FrMnBi [P4/nmm]
functional: GGA-PBEsol
lowest q = 0 optical phonon frequency ν_opt (minus sign if imaginary): 33.16 cm⁻¹

Al3N2As [I-4m2, #119]
functional: r²SCAN
lowest q = 0 optical phonon frequency ν_opt (minus sign if imaginary): 148.1 cm⁻¹

Rb2CaPbBr6 [Fm-3m]
functional: PET-OMAD-S (machine-learned potential)
lowest q = 0 optical phonon frequency ν_opt (minus sign if imaginary): -38.28 cm⁻¹

YRh2B2C [I4/mmm, #139], at 10 GPa
functional: PET-OMat-S (machine-learned potential)
lowest q = 0 optical phonon frequency ν_opt (minus sign if imaginary): 98.39 cm⁻¹

Ba2RuBiO6 [Fm-3m]
functional: MACE-MPA-0 (machine-learned potential)
remark: not the ground state
lowest q = 0 optical phonon frequency ν_opt (minus sign if imaginary): -107.3 cm⁻¹

ZnAt2 [I-42d]
functional: HISS
lowest q = 0 optical phonon frequency ν_opt (minus sign if imaginary): 28.32 cm⁻¹

MnPtGa2 [P4/mmm, #123]
functional: GGA-PBEsol
remark: not the ground state
lowest q = 0 optical phonon frequency ν_opt (minus sign if imaginary): 61.03 cm⁻¹

SnPtSSe3 [Pm]
functional: BEEF-vdW
lowest q = 0 optical phonon frequency ν_opt (minus sign if imaginary): 80.83 cm⁻¹

IrCo11 [P-62m, #189]
functional: SevenNet-l3i5 (machine-learned potential)
lowest q = 0 optical phonon frequency ν_opt (minus sign if imaginary): 70.00 cm⁻¹

ZrPdSi [P6_3mc, #186]
functional: GGA-PBEsol
lowest q = 0 optical phonon frequency ν_opt (minus sign if imaginary): 121.4 cm⁻¹

TaAg5 [C2/m]
functional: GGA-PBEsol
lowest q = 0 optical phonon frequency ν_opt (minus sign if imaginary): 71.45 cm⁻¹

europium(III) oxybromide [R-3m, #166]
functional: SevenNet-l3i5 (machine-learned potential)
lowest q = 0 optical phonon frequency ν_opt (minus sign if imaginary): 54.89 cm⁻¹

CuMn3Ag2 [Pm, #6]
functional: PET-OMat-S (machine-learned potential)
remark: doubtful
lowest q = 0 optical phonon frequency ν_opt (minus sign if imaginary): 85.98 cm⁻¹

Cs2La2OSe3 [P3m1]
functional: r²SCAN
lowest q = 0 optical phonon frequency ν_opt (minus sign if imaginary): 16.83 cm⁻¹

ordered CdS0.4Se0.4Te0.2 [C2/m, #12]
functional: PET-OMAD-S (machine-learned potential)
lowest q = 0 optical phonon frequency ν_opt (minus sign if imaginary): 43.94 cm⁻¹

C2H2N6O4 [P21/c], at 4 GPa
functional: HSE06+D3(BJ)
lowest q = 0 optical phonon frequency ν_opt (minus sign if imaginary): 49.26 cm⁻¹

WZrSTe3 [P3m1, #156]
functional: rev-vdW-DF2
lowest q = 0 optical phonon frequency ν_opt (minus sign if imaginary): 25.06 cm⁻¹

Ru3Ge [Fm-3m]
functional: GAM
lowest q = 0 optical phonon frequency ν_opt (minus sign if imaginary): 197.0 cm⁻¹

SrMgAg2Ga2 [P-3m1]
functional: PET-OMat-S (machine-learned potential)
lowest q = 0 optical phonon frequency ν_opt (minus sign if imaginary): 58.27 cm⁻¹

Mg2Sc6O [Fm-3m, #225]
functional: BEEF-vdW
lowest q = 0 optical phonon frequency ν_opt (minus sign if imaginary): 59.66 cm⁻¹

Ca2InBi5 [I4/mmm, #139]
functional: r²SCAN
lowest q = 0 optical phonon frequency ν_opt (minus sign if imaginary): 30.05 cm⁻¹

PdGaCl6 [P-1, #2]
functional: PET-MAD-S 1.6 (machine-learned potential)
lowest q = 0 optical phonon frequency ν_opt (minus sign if imaginary): 82.40 cm⁻¹

Pb3ZnSe4 [P-43m]
functional: GFN1-xTB (tight binding)
lowest q = 0 optical phonon frequency ν_opt (minus sign if imaginary): -40.69 cm⁻¹

C10H5ClF2As2OS [P-1]
functional: rVV10
lowest q = 0 optical phonon frequency ν_opt (minus sign if imaginary): 20.16 cm⁻¹